Simulation summary

ordered Ba0.5Sr0.5AuSi2P3 [No. 6] was studied in MS0, where its formation energy equals -0.49 eV per atom.
Within BLYP, ScTiCo4Al2 [No. 123] is found to have a formation energy of -0.59 eV per atom.
ZnTa2N4 [No. 227] was studied in DFT (PBEsol), where its formation energy equals -0.89 eV per atom.
Within DFT (PBEsol), Mg2CuN2 [C2/m] is found to have a formation energy of -0.35 eV per atom.
Within HSE06 hybrid DFT, Ba2In2O5 [P21/c] is found to have a formation energy of -1.98 eV per atom.
Within vdW-DF-cx, ordered GaTe0.25Se0.25S0.5 [No. 160] (remark: doubtful: it includes the strain energy of another functional's geometry) is found to have a formation energy of -0.52 eV per atom.
Within r2SCAN meta-GGA, V3Ta2NbC6 [No. 99] is found to have a formation energy of -0.61 eV per atom.
IrCu2Al [No. 216] was studied in DFT-LDA (remark: doubtful: it includes the strain energy of another functional's geometry), where its formation energy equals -0.30 eV per atom.
Within r2SCAN meta-GGA, Na2BaS2 [No. 139] is found to have a formation energy of -1.61 eV per atom.
Within r²SCAN+D3(BJ)-ATM, MgAgCl3 [No. 148] is found to have a formation energy of -1.58 eV per atom.
SrBaCu2As2 [P-3m1] was studied in HSE06 hybrid DFT, where its formation energy equals -0.93 eV per atom.
ScRh2Si2 [No. 139] was studied in SevenNet-0 (machine-learned potential), where its formation energy equals -1.06 eV per atom.
CaTlSbBr3Cl3 [P1] was studied in DFT-LDA (remark: doubtful: it includes the strain energy of another functional's geometry), where its formation energy equals -1.46 eV per atom.
Zr3Nb3N4 [R32] was studied in optB88-vdW, where its formation energy equals -1.36 eV per atom.
Within OFR2, CaCuAl [No. 189] is found to have a formation energy of -0.24 eV per atom.
PbZnSn2Se4 [No. 47] was studied in TM (remark: doubtful: it includes the strain energy of another functional's geometry), where its formation energy equals -0.42 eV per atom.
Ag2Ga2SeSTe2 [P1] was studied in MS-PBEl, where its formation energy equals -0.33 eV per atom.
Within PBEsol+SOC, ordered Sc0.5In0.5N [No. 160] (remark: doubtful: it includes the strain energy of another functional's geometry) is found to have a formation energy of -0.86 eV per atom.
ZrAlGa2 [No. 123] was studied in r²SCAN+SOC, where its formation energy equals -0.49 eV per atom.
Within PET-OMAD-S (machine-learned potential), Na2BaSnCl6 [No. 146] is found to have a formation energy of -1.79 eV per atom.
TaRh2Ni [No. 123] was studied in OFR2 (remark: doubtful: it includes the strain energy of another functional's geometry), where its formation energy equals -0.52 eV per atom.
Within r2SCAN meta-GGA, TiMo2Ru3 [No. 123] is found to have a formation energy of -0.14 eV per atom.
Mg2SiSe4 [No. 121] was studied in vdW-DF, where its formation energy equals -0.97 eV per atom.
orthorhombic CsPbBr3 [No. 62] was studied in HSE06 hybrid DFT, where its formation energy equals -1.46 eV per atom.